C dangling bond (backed by three C, a C on a Si site of the top layer) with added NH2 near the interface of SiO2 on the polar faces of 4H-SiC (model 4), 1.1 Å deep in 4H-SiC, interface 1, Si-face (0001) 4H-SiC/SiO2 by HSE06 (remark: one site in one model; shallow levels aren't counted; a lower structure may be missing; the defect moves or rebonds away from this site; its depth differs with its charge) -> trap charge state in equilibrium with E_F at E_v of 4H-SiC 1 e, stable charge state at the CBM of 4H-SiC 0.00 e
H at an interstitial site near the interface between (0001)-oriented 4H-SiC and its Al2O3 overlayer, 0.4 Å into the amorphous Al2O3 from interface 2, the C face, (000-1), of 4H-SiC against Al2O3, bonded to 1 C at charge +1, bonded to 1 C at charge -1 by HISS (remark: one site in one model; shallow levels aren't counted; includes a wider rearrangement of the stack) -> trap charge state in equilibrium with E_F at E_v of 4H-SiC 1 e, stable charge state at the CBM of 4H-SiC -1 e